Simulation summary

compound; space group; system; functional; specific surface energy [J m-2]
(001) Ag₂In surface; Cmcm; slab thickness = 7.2 Å; PET-OMat-S (machine-learned potential); 0.5
ScS; P63/mmc; (11-20) surface, 7.2 Å film; r2SCAN meta-GGA; 1.2